Simulation summary

Formula; System; Theory; Remark; EIS relative to neutral site + H2(g) [eV]; Energy of the transition state with respect to the neutral site plus free H2 [eV]; Final-state energy, EFS, with the bare neutral site and H2 in the gas phase as the energy zero [eV]
V_O near the a-SiO2/β-Ga2O3(-201) interface; 0.4 Å into the amorphous SiO2 from interface 1, total charge 0, reaction: the O vacancy + H2 → 2 H on its cations; HISS; "one path at one site in one model; not checked against measurements"; 0.35; 0.69; -2.65